Calculated properties

the gas-phase dissociative electron attachment e⁻ + Sn(nBu)Cl2 → Sn(nBu)Cl⁻ + Cl
functional: B2GP-PLYP-D3(BJ)//ωB97X-D3(BJ)
remark: not checked against measurements
thermodynamic threshold (T = 0 K): 1.31 eV